Compound & Symmetry & Theory & Remark & Alloy formation enthalpy from the I-4 parent compounds Ag2ZnAlTe4 and Ag2CdAlTe4 [meV per atom] \\
\hline
ordered Ag2Zn0.5Cd0.5AlTe4 & C2 & HSE06 & doubtful: it includes the strain energy of another functional's geometry & 1.042 \\